Ta2O3F3 (No. 199)
functional: r2SCAN
spin polarisation of the current, negative for the minority spin: 96 %
lowest plasma frequency of any direction: 2.33 eV
highest plasma frequency of any direction: 2.33 eV
resistivity times mean free path: 36.8 10⁻¹⁶ Ω m²
resistivity times mean free path, along the best axis: 36.8 10⁻¹⁶ Ω m²
resistivity times mean free path, along the worst axis: 36.8 10⁻¹⁶ Ω m²

KBa2SnSbH2(CN2) (No. 156)
functional: r2SCAN+rVV10
density: 3.89 g/cm³
cohesive energy: 4.00 eV/atom

CuAu3O6 (P1)
functional: r2SCAN
formation energy: -0.23 eV/atom

CsTi2SbO6 (No. 147)
functional: a learned potential, on a structure that the potential relaxed and DFT didn't
volume by a learned potential, on a structure that it relaxed and DFT didn't: 16.71 Å³ per atom
formation energy by a learned potential, on a structure that it relaxed and DFT didn't: -2.613 eV per atom
energy above rivals by a learned potential, on a structure that it relaxed and DFT didn't: 65 meV per atom

K3Cu5Se5 (No. 63)
functional: r2SCAN+rVV10
formation energy: -0.57 eV/atom

Zr4B6S (P63/mmc)
functional: r2SCAN
phonon-limited resistivity at 300 K along the best direction in r2SCAN: 7.69 μΩ cm
ratio of the highest to the lowest resistivity by direction in r2SCAN: 2.75
phonon-limited resistivity at 77 K by Ziman's formula in r2SCAN: 0.57 μΩ cm
rise of the phonon-limited resistivity with temperature at 300 K in r2SCAN: 0.477 % per K
Drude lifetime of the electrons at 300 K in r2SCAN: 39.6 fs
plasma energy in r2SCAN: 3.56 eV

Nb6SnBi (No. 200)
functional: r2SCAN
bulk modulus: 169 GPa

Pt4HgZn3 (No. 123), (1 0 4) facet
functional: r2SCAN
surface energy: 1.29 J/m2

MnGe3O8 (No. 65), temperature: 300, mass of: Mn, mass: 47.9
functional: Boltzmann equation in r2SCAN, with Mn's mass set to 47.9
mean width of the phonons, as a share of their frequency, at 300 K by the Boltzmann equation in r2SCAN, with one element's mass changed: 0.83 %
share of the lattice thermal conductivity that is tunnelling between modes at 300 K by the Boltzmann equation in r2SCAN, with one element's mass changed: 1.28 %
share of the heat-carrying phonons' scattering that is by four-phonon collisions at 300 K by the Boltzmann equation in r2SCAN, with one element's mass changed: 2.6 %
free path beyond which half of the heat is carried at 300 K by the Boltzmann equation in r2SCAN, with one element's mass changed: 75.6 nm

Ga3Se2S (C2/m)
functional: r2SCAN+rVV10
formation energy: -0.68 eV/atom

calcium orthovanadate (No. 12), (2 0 -1) facet
functional: r2SCAN
surface energy: 0.70 J/m2

NaFePdO4 (P2/m), temperature: 300
functional: r2SCAN+U
remark: without scattering by spins
lattice thermal conductivity in its best direction at 300 K by the Boltzmann equation in r2SCAN+U: 19.92 W/(m K)
mean lattice thermal conductivity with one isotope of each element at 300 K by the Boltzmann equation in r2SCAN+U: 11.54 W/(m K)
lattice thermal conductivity along a at 300 K by the Boltzmann equation in r2SCAN+U: 11.74 W/(m K)
lattice thermal conductivity along b at 300 K by the Boltzmann equation in r2SCAN+U: 19.92 W/(m K)
lattice thermal conductivity along c at 300 K by the Boltzmann equation in r2SCAN+U: 3.34 W/(m K)

Tl3MoBrF5 (No. 8)
functional: r2SCAN+U
bulk modulus: 27 GPa

ZnGa2HfN4 (No. 31)
functional: r2SCAN
electronic permittivity by r2SCAN: 5.83

LiMgPt (No. 63)
functional: r2SCAN
resistivity at 300 K: 12.1 μΩ cm

Cu4MgNb2Te8 (C222), temperature: 300
functional: derived from AMSET without the carriers' screening of phonons (r2SCAN's bands fitted to HSE06's, with spin-orbit coupling), and from the phonons' Boltzmann equation (r2SCAN)
peak figure of merit with holes at 600 K for the lattice scaled from 300 K: 0.55